{"formula": "Nb1 Sb1 Zr1", "sg": "#62", "case": "neutral antimony vacancy, pure-element reservoirs, 24-atom supercell", "xc": "rev-vdW-DF2", "remark": "doubtful: it includes the strain energy of another functional's geometry", "formation enthalpy [eV]": 3.55}
{"formula": "CaSnAs2O8", "sg": "C2/m", "case": "neutral Ca vacancy, 48-atom cell, from the pure elements", "xc": "MACE-MPA-0+D3(BJ) (machine-learned potential)", "formation enthalpy [eV]": 9.88}
{"formula": "Cs2InCl5", "sg": "I4mm", "case": "neutral Cs vacancy, 32-atom cell, from the pure elements", "xc": "r²SCAN", "formation enthalpy [eV]": 6.08}
{"formula": "Al3 Co1 Rh2", "sg": "#123", "case": "neutral cobalt vacancy, pure-element reservoirs, 24-atom supercell", "xc": "PBEsol", "formation enthalpy [eV]": 1.41}
{"formula": "Rb2ThSnS4", "sg": "P2/m", "case": "neutral S vacancy (next to 1 Sn and 2 Th), 32-atom cell, from the pure elements", "xc": "MACE-MPA-0 (machine-learned potential)", "formation enthalpy [eV]": 4.02}
{"formula": "Hf3 Ir12 Ti1", "sg": "#123", "case": "neutral iridium vacancy (site 1 of 5), pure-element reservoirs, 32-atom supercell", "xc": "SevenNet-0 (machine-learned potential)", "formation enthalpy [eV]": 1.80}
{"formula": "Ge6 Mo3 Si2 Ta1", "sg": "#6", "case": "neutral molybdenum vacancy (next to 7 Ge and 2 Si), pure-element reservoirs, 24-atom supercell", "xc": "SevenNet-0 (machine-learned potential)", "formation enthalpy [eV]": 1.36}
{"formula": "Ca1 Mg2 Zn9", "sg": "#12", "case": "neutral magnesium vacancy, pure-element reservoirs, 36-atom supercell", "xc": "BEEF-vdW", "remark": "doubtful: it includes the strain energy of another functional's geometry", "formation enthalpy [eV]": 1.06}
{"formula": "In5Al2As7", "sg": "I-4m2", "case": "neutral As vacancy (site 3 of 4), 28-atom cell, from the pure elements", "xc": "PET-OMat-S (machine-learned potential)", "formation enthalpy [eV]": 2.61}
{"formula": "Cd1 Zr1", "sg": "#129", "case": "neutral cadmium-on-zirconium antisite, in the cadmium-rich limit, using a cell of 36 atoms", "xc": "MS-B86bl", "remark": "doubtful: it includes the strain energy of another functional's geometry", "formation enthalpy [eV]": 0.01}
{"formula": "LaPbSbO6", "sg": "P312", "case": "neutral O vacancy, 27-atom cell, from the pure elements", "xc": "r²SCAN+rVV10", "remark": "doubtful: it includes the strain energy of another functional's geometry", "formation enthalpy [eV]": 2.80}
{"formula": "Cd7 S5 Se2", "sg": "#119", "case": "neutral cadmium vacancy (site 1 of 4), pure-element reservoirs, 28-atom supercell", "xc": "MACE-MPA-0 (machine-learned potential)", "formation enthalpy [eV]": 3.09}
{"formula": "Ti2CoNi2Si4", "sg": "P-3m1", "case": "neutral Si-on-Ni antisite, 36-atom cell, from the pure elements", "xc": "LDA", "remark": "doubtful: it includes the strain energy of another functional's geometry", "formation enthalpy [eV]": 1.83}
{"formula": "Co5 Fe5 Ni1 Pt1", "sg": "#44", "case": "neutral cobalt vacancy (site 2 of 5), pure-element reservoirs, 24-atom supercell", "xc": "PET-OMat-S (machine-learned potential)", "formation enthalpy [eV]": 1.34}
{"formula": "Co4 Mo1 Rh2 W1", "sg": "#38", "case": "neutral tungsten vacancy, pure-element reservoirs, 32-atom supercell", "xc": "r²SCAN+rVV10", "remark": "doubtful: it includes the strain energy of another functional's geometry", "formation enthalpy [eV]": 3.36}
{"formula": "N2 Nb1 Ta1", "sg": "#164", "case": "neutral niobium vacancy, pure-element reservoirs, 36-atom supercell", "xc": "r²SCAN", "formation enthalpy [eV]": 2.69}
{"formula": "La1 Pt2 Si1 Zn1", "sg": "#129", "case": "neutral lanthanum vacancy, pure-element reservoirs, 30-atom supercell", "xc": "PET-OMAD-S (machine-learned potential)", "formation enthalpy [eV]": 4.06}
{"formula": "MnWO4", "sg": "Cmcm", "case": "neutral Mn vacancy, 36-atom cell, from the pure elements", "xc": "HSE06", "remark": "not the ground state; doubtful: it includes the strain energy of another functional's geometry", "formation enthalpy [eV]": 5.06}
{"formula": "Ga1 Li1 O4 Zn2", "sg": "#121", "case": "neutral lithium vacancy, pure-element reservoirs, 32-atom supercell", "xc": "PET-OMat-S (machine-learned potential)", "formation enthalpy [eV]": 4.72}
{"formula": "MgAuF5", "sg": "P-1", "case": "neutral Au vacancy, 28-atom cell, from the pure elements", "xc": "WC", "remark": "doubtful: it includes the strain energy of another functional's geometry", "formation enthalpy [eV]": 5.57}
{"formula": "Fe2 O5 Zr1", "sg": "#63", "case": "neutral oxygen vacancy (next to 3 Fe and 1 Zr), pure-element reservoirs, 48-atom supercell", "xc": "PBEsol", "remark": "doubtful", "formation enthalpy [eV]": 3.09}
{"formula": "Ga3 In1 Se4 Te2", "sg": "#8", "case": "neutral indium self-interstitial, pure-element reservoirs, 30-atom supercell", "xc": "HSE06", "remark": "doubtful: it includes the strain energy of another functional's geometry", "formation enthalpy [eV]": 1.91}
{"formula": "Ag1 H2 O5 S1", "sg": "#2", "case": "neutral silver vacancy (site 1 of 2), pure-element reservoirs, 36-atom supercell", "xc": "r²SCAN", "formation enthalpy [eV]": 1.63}
{"formula": "Si7CGe6", "sg": "R3", "case": "neutral F interstitial, 28-atom cell, from the pure elements", "xc": "PBEsol+D3", "remark": "doubtful: it includes the strain energy of another functional's geometry", "formation enthalpy [eV]": -1.83}
{"formula": "Al2 In3 N1 P4", "sg": "#8", "case": "neutral hydrogen interstitial, pure-element reservoirs, 30-atom supercell", "xc": "r²SCAN", "formation enthalpy [eV]": 0.38}
{"formula": "Ge3 Ir4 Mg1 Sr2", "sg": "#115", "case": "neutral carbon interstitial, pure-element reservoirs, 30-atom supercell", "xc": "MACE-MPA-0 (machine-learned potential)", "formation enthalpy [eV]": 1.33}
{"formula": "TaNb2WSe8", "sg": "Imm2", "case": "neutral W-on-Nb antisite, 24-atom cell, from the pure elements", "xc": "r²SCAN", "remark": "doubtful: it includes the strain energy of another functional's geometry", "formation enthalpy [eV]": 1.06}
{"formula": "As1 B2 Nb5", "sg": "#69", "case": "neutral niobium vacancy (14-fold site), pure-element reservoirs, 32-atom supercell", "xc": "r²SCAN", "formation enthalpy [eV]": 3.10}
{"formula": "LaPt2Zn2", "sg": "P4/mmm", "case": "neutral Pt vacancy, 30-atom cell, from the pure elements", "xc": "PBEsol", "formation enthalpy [eV]": 2.16}
{"formula": "Ir2 Mo1 Ru4 W1", "sg": "#38", "case": "neutral molybdenum vacancy, pure-element reservoirs, 32-atom supercell", "xc": "PBEsol", "formation enthalpy [eV]": 4.18}
{"formula": "Mg3ScZr2", "sg": "C2/m", "case": "neutral Sc-on-Zr antisite (next to 5 Mg, 1 Sc and 6 Zr), 36-atom cell, from the pure elements", "xc": "HSE06", "remark": "doubtful: it includes the strain energy of another functional's geometry", "formation enthalpy [eV]": -0.05}
{"formula": "Al1 Hf2 Pt2 Sb1", "sg": "#43", "case": "neutral hafnium vacancy, pure-element reservoirs, 24-atom supercell", "xc": "PBEsol", "formation enthalpy [eV]": 4.34}